Calculated properties

amorphous gallium-zinc oxide (1:1 Ga:Zn), Zn atom (bonded to 6 O; 3.81 Å from the defect) at an O vacancy (charge 0; the missing O was bonded to 2 Ga and 2 Zn; nearest metals Ga at 1.2 Å, Ga at 1.6 Å, Zn at 2.4 Å, Zn at 2.4 Å and Zn at 3.4 Å) | DFT (r2SCAN) (remark: such values missed their lab check; a learned potential made the glass) | ⁶⁷Zn NQCC (C_Q): 15.3 MHz | EFG asymmetry parameter η: 0.20
aqueous GaCl2(H2O)-NH2, before any attack on the bond shown by the dash | B3LYP-D4/C-PCM | Ga–N distance to the leaving group: 1.997 Å